Calculated properties

Calculations on KCrSe2 (space group Fd-3m) with r²SCAN+rVV10 fit to orders, Monte Carlo yield a Curie temperature from energy mapping of 279 K.
Calculations on CoLa (space group I4$_1$/amd, #141) with r²SCAN yield a bulk modulus K of 32 GPa.
Calculations on GeTc$_2$O$_6$ (space group P-31m, #162) with r²SCAN yield a density of 6.80 g/cm^3, a decomposition energy (negative if stable) of 56 meV per atom and a cohesive energy of 5.38 eV/atom.
Calculations on NaLiRuNbO6 (space group Pc) with r²SCAN yield a magnetic moment of 0.0 μB/atom.
Calculations on chalcopyrite cadmium germanium diphosphide (space group I-42d, #122) with HSE06 under pressure (with r²SCAN's cells and pressures) yield a HSE06 minimum direct gap deformation potential dE_g^dir/d ln V of -7.10 eV.
Calculations on Al$_2$Fe$_2$YC (space group P4/mmm, #123) with PBEsol yield a shear modulus of 118 GPa and a Young's modulus E of 286 GPa.
With r²SCAN, we obtain for Fe$_3$Cr$_3$Si$_2$B (space group P-62m, #189) a ΔH$_f$ of -0.2 eV/atom.
Calculations on CsCl-type MnV (double counting: fixed, bands: pbesol, kelvin: 600) with PBEsol+DMFT at 600 K with a fixed double counting, paramagnetic yield a paramagnetic DMFT band gap of 0.0 eV, a DMFT mass enhancement of 1.33, a linear specific-heat coefficient γ (DMFT, per f.u.) of 2.6 mJ/(mol K²), a maximum persistent local moment μ$_{loc}$ (one Cartesian component, paramagnetic DMFT) of 0.17 Bohr magnetons and a largest unscreened (instantaneous) local moment along one axis within DMFT of 1.98 Bohr magnetons.
Calculations on Ru$_3$O$_8$ (space group Cmmm, #65) with r²SCAN yield a magnetic moment of 0.0 μB/atom.
Calculations on Ca$_2$Tl$_2$O$_5$ (space group Cmc2$_1$, #36) with DD-r²SCANH with spin-orbit coupling yield a calculated energy band gap of 2.6 eV.
Calculations on PdNi$_3$Cr$_3$ (space group P4/mmm, #123) with r²SCAN yield a ΔH$_f$ of 0.0 eV/atom.
With r²SCAN, we obtain for Al$_{16}$Co$_2$Fe$_2$Nb$_3$Mg (space group P4/mmm, #123) a shear modulus of 69 GPa and a Young's modulus E of 176 GPa.